Simulation summary

1. Ge₃SeS₂ (space group P2₁/m, monoclinic), (001) slab, S-terminated, with Ge beneath, from the bulk band edges: r2SCAN+rVV10 valence band maximum below the vacuum level 5.1 eV
2. α-Al₂O₃ (space group R-3c, rhombohedral), Ti_Al–C_Al center: PBE0 (remark: C_Al–Ti_Al(0) has rearranged away from the named sites) charge-state transition level (+2/0) referenced to the VBM 4.42 eV